{"formula": "amorphous mixed oxide of indium, gallium and zinc in the atomic proportions 2:1:3", "case": "O atom (bonded to 3 In and 1 Ga; 2.75 Å from the defect) at interstitial H (charge +1; as a hydroxyl; nearest metals In at 2.5 Å, In at 2.6 Å, Ga at 2.6 Å, Zn at 2.7 Å and In at 2.7 Å)", "xc": "LAK on r2SCAN geometries", "remark": "such values missed their lab check; a learned potential made the glass", "¹⁷O quadrupolar coupling constant C_Q [MHz]": 1.95}
{"formula": "a-GaZnO (Ga:Zn = 5:1)", "case": "O atom (bonded to 2 Ga and 1 Zn at 1.84 to 2.02 Å), pristine, quenched model 6", "xc": "r2SCAN with semicore states", "remark": "such values missed their lab check; a learned potential made the glass", "¹⁷O quadrupolar coupling constant C_Q [MHz]": 5.46}
{"formula": "amorphous mixed oxide of indium, gallium and zinc in the atomic proportions 1:3:6", "case": "O atom (bonded to 1 Ga and 3 Zn; 2.79 Å from the defect) at an O vacancy holding one H (charge -1; as H on metal; the missing O was bonded to 1 In, 1 Ga and 2 Zn; nearest metals Zn at 1.9 Å, Zn at 2.0 Å, Ga at 2.0 Å, In at 2.2 Å and Zn at 2.8 Å)", "xc": "r²SCAN", "remark": "such values missed their lab check; a learned potential made the glass; it may ionize in a larger cell; metals trap two of the electrons, and in HSE06 such forms are almost never as stable as charge +1", "¹⁷O quadrupolar coupling constant C_Q [MHz]": 3.24, "quadrupole asymmetry parameter η": 0.40}
{"formula": "amorphous In-Zn oxide (In:Zn = 1:5)", "case": "O atom (neighbours Zn at 1.90 Å (which has 3 O), Zn at 1.98 Å (4 O), Zn at 2.02 Å (4 O), In at 2.44 Å (6 O); 2.45 Å from the defect) at an O vacancy (charge +2; the missing O was bonded to 4 Zn; nearest metals Zn at 2.0 Å, Zn at 2.1 Å, Zn at 2.3 Å, Zn at 2.5 Å and Zn at 3.3 Å)", "xc": "r²SCAN", "remark": "such values missed their lab check; a learned potential made the glass; includes a lasting rearrangement of the glass", "¹⁷O quadrupolar coupling constant C_Q [MHz]": -1.68, "quadrupole asymmetry parameter η": 0.63}
{"formula": "a-InZnO (In:Zn = 1:3)", "case": "O atom (bonded to 1 In and 3 Zn; 3.49 Å from the defect) at an O vacancy (charge 0; the missing O was bonded to 2 In and 1 Zn; nearest metals In at 2.0 Å, In at 2.1 Å, Zn at 2.6 Å, Zn at 2.8 Å and Zn at 3.4 Å)", "xc": "HSE06 on r2SCAN geometries", "remark": "such values missed their lab check; a learned potential made the glass; it may ionize in a larger cell; the sign means little, as η is near 1", "¹⁷O quadrupolar coupling constant C_Q [MHz]": -2.49}
{"formula": "amorphous mixed oxide of indium, gallium and zinc in the atomic proportions 3:2:1", "case": "O atom (bonded to 2 In and 2 Ga; 3.97 Å from the defect) at interstitial H (charge -1; as a hydroxyl; nearest metals In at 2.5 Å, In at 2.6 Å, Ga at 2.6 Å, In at 2.6 Å and In at 2.8 Å)", "xc": "r²SCAN", "remark": "such values missed their lab check; a learned potential made the glass; it may ionize in a larger cell; metals trap two of the electrons, and in HSE06 such forms are almost never as stable as charge +1", "¹⁷O quadrupolar coupling constant C_Q [MHz]": 2.24, "quadrupole asymmetry parameter η": 0.66}
{"formula": "amorphous mixed oxide of indium, gallium and zinc in the atomic proportions 10:1:1", "case": "O atom (bonded to 3 In and 1 Zn; 3.85 Å from the defect) at an O vacancy (charge 0; the missing O was bonded to 3 In and 1 Zn; nearest metals In at 2.1 Å, In at 2.1 Å, Zn at 2.6 Å, In at 2.9 Å and Zn at 3.7 Å)", "xc": "HSE06 on r2SCAN geometries", "remark": "such values missed their lab check; a learned potential made the glass", "¹⁷O quadrupolar coupling constant C_Q [MHz]": 3.48}
{"formula": "amorphous Ga-Zn oxide (Ga:Zn = 1:5)", "case": "O atom (bonded to 1 Ga and 3 Zn; 3.65 Å from the defect) at interstitial H (charge +1; as a hydroxyl; nearest metals Zn at 2.5 Å, Zn at 2.6 Å, Zn at 2.6 Å, Zn at 2.7 Å and Zn at 2.7 Å)", "xc": "LAK on r2SCAN geometries", "remark": "such values missed their lab check; a learned potential made the glass; includes a lasting rearrangement of the glass", "¹⁷O quadrupolar coupling constant C_Q [MHz]": 2.95}
{"formula": "amorphous Ga-Zn oxide (Ga:Zn = 1:1)", "case": "O atom (bonded to 3 Ga at 1.89 to 1.92 Å), defect-free, quenched sample 3", "xc": "r2SCAN with semicore states", "remark": "such values missed their lab check; a learned potential made the glass", "¹⁷O quadrupolar coupling constant C_Q [MHz]": 5.85}
{"formula": "amorphous mixed oxide of indium, gallium and zinc in the atomic proportions 1:1:2", "case": "O atom (neighbours Zn at 1.96 Å (which has 5 O), Zn at 1.99 Å (3 O), Zn at 2.00 Å (3 O), Zn at 2.00 Å (4 O); 2.54 Å from the defect) at an O vacancy holding one H (charge -1; as H on metal; the missing O was bonded to 2 Ga and 1 Zn; nearest metals Ga at 1.5 Å, Ga at 1.7 Å, Zn at 2.1 Å, Zn at 3.2 Å and Zn at 3.4 Å)", "xc": "HSE06 on r2SCAN geometries", "remark": "such values missed their lab check; a learned potential made the glass; metals trap two of the electrons, and in HSE06 such forms are almost never as stable as charge +1", "¹⁷O quadrupolar coupling constant C_Q [MHz]": -1.21, "quadrupole asymmetry parameter η": 0.45}
{"formula": "InGaZnO₄ (amorphous, low density, 4.75 g/cm³)", "case": "O atom (bonded to 1 In and 2 Ga; 3.60 Å from the defect) at two interstitial H from a split H2 (charge 0; as one H on metal and a hydroxyl; the metals nearest to either H are Zn at 1.6 Å, Ga at 2.5 Å, Zn at 2.5 Å, Ga at 3.2 Å and In at 3.7 Å)", "xc": "r²SCAN", "remark": "such values missed their lab check; a learned potential made the glass", "¹⁷O quadrupolar coupling constant C_Q [MHz]": 5.64, "quadrupole asymmetry parameter η": 0.55}
{"formula": "a-InGaO (In:Ga = 2:1)", "case": "O atom (bonded to 3 In and 1 Ga; 3.89 Å from the defect) at an O vacancy (charge 0; the missing O was bonded to 2 In and 1 Ga; nearest metals In at 1.7 Å, Ga at 1.9 Å, In at 2.4 Å, In at 3.4 Å and In at 3.4 Å)", "xc": "HSE06 on r2SCAN geometries", "remark": "such values missed their lab check; a learned potential made the glass; it may ionize in a larger cell", "¹⁷O quadrupolar coupling constant C_Q [MHz]": -3.49}
{"formula": "a-GaZnO (Ga:Zn = 1:2)", "case": "O atom (bonded to 1 Ga and 2 Zn; 2.59 Å from the defect) at interstitial H (charge -1; as H on metal; nearest metals Ga at 1.7 Å, Zn at 1.7 Å, Ga at 2.6 Å, Zn at 2.9 Å and Zn at 3.3 Å)", "xc": "r²SCAN", "remark": "such values missed their lab check; a learned potential made the glass; usually not the lowest form at this charge", "¹⁷O quadrupolar coupling constant C_Q [MHz]": 5.01, "quadrupole asymmetry parameter η": 0.15}
{"formula": "a-InZnO (In:Zn = 5:1)", "case": "O atom (bonded to 2 In and 1 Zn; to 3 In and 1 Zn without the defect; 2.92 Å from the defect) at interstitial H (charge -1; as H on metal; nearest metals Zn at 1.7 Å, In at 2.2 Å, In at 2.4 Å, Zn at 3.1 Å and In at 3.1 Å)", "xc": "HSE06 on r2SCAN geometries", "remark": "such values missed their lab check; a learned potential made the glass; usually not the lowest form at this charge; includes a lasting rearrangement of the glass; the sign means little, as η is near 1", "¹⁷O quadrupolar coupling constant C_Q [MHz]": 5.48}
{"formula": "amorphous form of In₂O₃", "case": "O atom (neighbours In at 2.13 Å (which has 4 O), In at 2.16 Å (6 O), In at 2.19 Å (5 O); 2.75 Å from the defect) at interstitial H (charge -1; as H on metal; nearest metals In at 1.8 Å, In at 2.0 Å, In at 3.1 Å, In at 3.2 Å and In at 3.2 Å)", "xc": "r²SCAN", "remark": "such values missed their lab check; a learned potential made the glass; usually not the lowest form at this charge", "¹⁷O quadrupolar coupling constant C_Q [MHz]": 4.28, "quadrupole asymmetry parameter η": 0.55}
{"formula": "amorphous mixed oxide of indium, gallium and zinc in the atomic proportions 1:4:1", "case": "O atom (bonded to 3 Ga at 1.86 to 1.88 Å) (the lower in coupling of 2 such), pristine, quenched model 4", "xc": "r2SCAN with semicore states", "remark": "such values missed their lab check; a learned potential made the glass", "¹⁷O quadrupolar coupling constant C_Q [MHz]": 4.86}
{"formula": "a-InGaO (In:Ga = 3:1)", "case": "O atom (bonded to 4 In at 2.14 to 2.32 Å), pristine, quenched model 8", "xc": "LAK on r2SCAN geometries", "remark": "such values missed their lab check; a learned potential made the glass", "¹⁷O quadrupolar coupling constant C_Q [MHz]": -1.21}
{"formula": "amorphous mixed oxide of indium, gallium and zinc in the atomic proportions 5:1:6", "case": "O atom (bonded to 1 In, 1 Ga and 1 Zn; to 1 In, 1 Ga and 2 Zn without the defect; 2.72 Å from the defect) at an O vacancy holding two H (charge 0; as two H on metals; the missing O was bonded to 4 Zn; nearest metals Zn at 1.9 Å, Zn at 1.9 Å, Zn at 1.9 Å, Zn at 2.2 Å and Ga at 3.5 Å)", "xc": "r²SCAN", "remark": "such values missed their lab check; a learned potential made the glass", "¹⁷O quadrupolar coupling constant C_Q [MHz]": 4.69, "quadrupole asymmetry parameter η": 0.12}
{"formula": "amorphous Ga-Zn oxide (Ga:Zn = 2:1)", "case": "O atom (bonded to 2 Ga and 1 Zn; 3.20 Å from the defect) at interstitial H (charge -1; as a hydroxyl; nearest metals Zn at 2.3 Å, Ga at 2.5 Å, Ga at 3.1 Å, Zn at 3.4 Å and Ga at 3.4 Å)", "xc": "LAK on r2SCAN geometries", "remark": "such values missed their lab check; a learned potential made the glass; metals trap two of the electrons", "¹⁷O quadrupolar coupling constant C_Q [MHz]": 4.80}
{"formula": "amorphous In-Zn oxide (In:Zn = 2:1)", "case": "O atom (bonded to 2 In and 2 Zn; 3.45 Å from the defect) at an O vacancy (charge +2; the missing O was bonded to 1 In and 3 Zn; nearest metals Zn at 1.9 Å, Zn at 2.3 Å, Zn at 2.4 Å, In at 2.5 Å and In at 3.3 Å)", "xc": "r²SCAN", "remark": "such values missed their lab check; a learned potential made the glass", "¹⁷O quadrupolar coupling constant C_Q [MHz]": 2.12, "quadrupole asymmetry parameter η": 0.53}
{"formula": "amorphous In-Zn oxide (In:Zn = 1:2)", "case": "O atom (bonded to 3 In; 3.84 Å from the defect) at interstitial H (charge -1; as H on metal; nearest metals Zn at 1.7 Å, Zn at 2.0 Å, In at 2.0 Å, In at 2.8 Å and Zn at 3.3 Å)", "xc": "HSE06 on r2SCAN geometries", "remark": "such values missed their lab check; a learned potential made the glass; it may ionize in a larger cell; usually not the lowest form at this charge", "¹⁷O quadrupolar coupling constant C_Q [MHz]": 5.41}
{"formula": "a-InGaO (In:Ga = 1:5)", "case": "O atom (bonded to 2 In and 1 Ga; 3.31 Å from the defect) at an O vacancy holding two H (charge +2; as one H on metal and a hydroxyl; the missing O was bonded to 3 Ga; nearest metals Ga at 1.9 Å, Ga at 2.2 Å, Ga at 2.3 Å, In at 3.5 Å and Ga at 3.7 Å)", "xc": "LAK on r2SCAN geometries", "remark": "such values missed their lab check; a learned potential made the glass", "¹⁷O quadrupolar coupling constant C_Q [MHz]": 4.04}
{"formula": "amorphous mixed oxide of indium, gallium and zinc in the atomic proportions 4:1:1", "case": "O atom (bonded to 2 In, 1 Ga and 1 Zn at 1.99 to 2.17 Å), pristine, quenched model 5", "xc": "r2SCAN with semicore states", "remark": "such values missed their lab check; a learned potential made the glass; the sign means little, as η is near 1", "¹⁷O quadrupolar coupling constant C_Q [MHz]": -1.99}
{"formula": "amorphous In-Ga oxide (In:Ga = 1:2)", "case": "O atom (bonded to 2 In and 2 Ga; to 1 In and 2 Ga without the defect; 2.87 Å from the defect) at interstitial H (charge -1; as a hydroxyl; nearest metals Ga at 2.3 Å, In at 2.5 Å, In at 2.5 Å, In at 2.8 Å and Ga at 3.1 Å)", "xc": "LAK on r2SCAN geometries", "remark": "such values missed their lab check; a learned potential made the glass; metals trap two of the electrons, and in HSE06 such forms are almost never as stable as charge +1; includes a lasting rearrangement of the glass", "¹⁷O quadrupolar coupling constant C_Q [MHz]": -2.32}
{"formula": "amorphous mixed oxide of indium, gallium and zinc in the atomic proportions 1:2:1", "case": "O atom (bonded to 1 In, 2 Ga and 1 Zn at 1.82 to 2.16 Å), pristine, quenched model 5", "xc": "r2SCAN with semicore states", "remark": "such values missed their lab check; a learned potential made the glass", "¹⁷O quadrupolar coupling constant C_Q [MHz]": -2.37}
{"formula": "amorphous mixed oxide of indium, gallium and zinc in the atomic proportions 2:1:2", "case": "O atom (bonded to 1 In, 1 Ga and 1 Zn at 1.85 to 2.07 Å), pristine, quenched model 6", "xc": "r2SCAN with semicore states", "remark": "such values missed their lab check; a learned potential made the glass", "¹⁷O quadrupolar coupling constant C_Q [MHz]": 5.14}
{"formula": "a-InZnO (In:Zn = 1:1)", "case": "O atom (bonded to 3 In and 1 Zn; 3.11 Å from the defect) at an O vacancy holding one H (charge +1; as H on metal; the missing O was bonded to 3 In and 1 Zn; nearest metals Zn at 1.8 Å, In at 2.2 Å, In at 2.3 Å, In at 2.8 Å and In at 2.9 Å)", "xc": "LAK on r2SCAN geometries", "remark": "such values missed their lab check; a learned potential made the glass", "¹⁷O quadrupolar coupling constant C_Q [MHz]": -2.81}
{"formula": "amorphous form of Ga₂O₃", "case": "O atom (neighbours Ga at 1.84 Å (which has 4 O), Ga at 1.91 Å (4 O), Ga at 2.01 Å (3 O); 2.95 Å from the defect) at an O vacancy (charge 0; the missing O was bonded to 3 Ga; nearest metals Ga at 1.4 Å, Ga at 1.5 Å, Ga at 2.3 Å, Ga at 3.3 Å and Ga at 3.3 Å)", "xc": "r²SCAN", "remark": "such values missed their lab check; a learned potential made the glass", "¹⁷O quadrupolar coupling constant C_Q [MHz]": 6.08, "quadrupole asymmetry parameter η": 0.49}